Calculated properties

near-interfacial V_O defect with one N atom added, a-HfO2 on a-In3GaZn2O8, 2.9 Å into the amorphous In3GaZn2O8 from interface 1
functional: HISS
remark: one site in one model; the passivant doesn't stay bonded at the defect; includes a wider rearrangement of the stack; its depth differs with its charge; the same calculation in HSE06 missed its lab check
E(+5/+4) − E_V, with E_V of amorphous In3GaZn2O8: 1.43 eV